{"compound": "Cs2K2Ti3F12", "space_group": "C2/m", "method": "r²SCAN+U", "theoretical density [g cm⁻³]": 3.95}
{"compound": "LaIrI", "space_group": "P4/nmm", "method": "r²SCAN+rVV10", "theoretical density [g cm⁻³]": 8.64, "E_coh [eV per atom]": 5.48, "N(E_F) [per eV per atom]": 0.453}